Computed values

With r²SCAN, we obtain for scandium zirconium nitride (ScZr₂N₂) (No. 71) a CIELAB lightness L* of 70, an a* (CIELAB colour) of -1, a colour coordinate b* of -7 and a C* (CIELAB color) of 7.
Calculations on Sr2Au5Si3 (Ibam) with r²SCAN yield a CIELAB lightness L* of 82, an a* (CIELAB colour) of -1, a colour coordinate b* of 4 and a C* (CIELAB color) of 5.
With r²SCAN, we obtain for the Ti-Nb compound Ti₃Nb₁₃ (No. 38) a CIELAB lightness L* of 77, an a* (CIELAB colour) of 2, a colour coordinate b* of -2 and a C* (CIELAB color) of 3.
With r²SCAN, we obtain for Ca3Rh2Si4 (C2/m) a CIELAB lightness L* of 73, an a* (CIELAB colour) of 1, a colour coordinate b* of 3 and a C* (CIELAB color) of 3.
Calculations on Y₄AsTe₃ (No. 65) with r2SCAN+rVV10 yield a CIELAB lightness L* of 52, an a* (CIELAB colour) of 3, a colour coordinate b* of -5 and a C* (CIELAB color) of 5.
Calculations on Sc2Ni3Ge4 (Cmce) with r²SCAN yield a CIELAB lightness L* of 76, an a* (CIELAB colour) of 4, a colour coordinate b* of 2 and a C* (CIELAB color) of 4.
With r²SCAN, we obtain for the La-Mg-Cu compound LaMg₈Cu₄ (No. 139) a CIELAB lightness L* of 87, an a* (CIELAB colour) of -4, a colour coordinate b* of 8 and a C* (CIELAB color) of 9.
Calculations on Hf6NiSb2 (P-62m) with r²SCAN yield a CIELAB lightness L* of 76, an a* (CIELAB colour) of 0.00, a colour coordinate b* of 3 and a C* (CIELAB color) of 3.